First-principles data

Ag4P2S7 (110) [No. 15], S termination above Ag and 2 S by DFT (r2SCAN) → occupied surface-state level above the bulk VBM 0.16 eV, scalar surface stress ½ Tr f (positive if tensile) -0.3 N/m
Sr4SnSe5 (110) [No. 79], half a plane of SnSe termination above SrSe by r2SCAN+rVV10 → occupied surface-state level above the bulk VBM 0.13 eV, scalar surface stress ½ Tr f (positive if tensile) 0.3 N/m